1. tetragonal W₃Si₄ [I4/mmm]: DFT (r2SCAN) volume 14 Å³/atom
2. NiSb2O4 [P42/mbc]: r2SCAN+U density 5.75 g/cm³, energy above competing phases -28 meV/atom
3. 2H-PbI₂: r2SCAN+rVV10 bulk modulus 14 GPa; vs expt.: bulk modulus 15.3 GPa
4. Ca3Bi2O7 [Cmc21]: DFT (r2SCAN) contrast of the reflectance between polarisations at 633 nm 7 points, mean ε2 of the transitions between bands from 800 to 2500 nm 3.4, mean absorption of a small sphere in water from 700 to 1350 nm 14.4 μm² per μm³, mean absorption of a small sphere in water from 400 to 700 nm 5.1 μm² per μm³
5. monoclinic InB₃O₆ [C2]: G0W0 from r2SCAN (with r2SCAN's spin-orbit coupling added) calculated least direct gap by G0W0 with spin-orbit coupling 7.11 eV, calculated excess of the least direct gap over the band gap by G0W0 with spin-orbit coupling 0.38 eV
6. tetragonal MoO(PO₄) [P4/n]: r2SCAN+rVV10 shear modulus 56 GPa, Young's modulus 131 GPa
7. monoclinic Pd₅Te [C2/m], (111) facet: r2SCAN+rVV10 surface energy 1.5 J/m2
8. orthorhombic DyAlO₃ [Pnma]: DFT (r2SCAN) (remark: 4f moments left out) net magnetic moment 0.0 μB/atom